First-principles data

Task: estimate the r²SCAN result for DyAl3(BO3)4 [R32] (remark: 4f levels left out).
Answer: gap slope with pressure 12.2 meV/GPa, theoretical gap slope with log volume -2.41 eV, theoretical least direct gap slope with log volume -2.32 eV and hydrostatic bulk modulus 198 GPa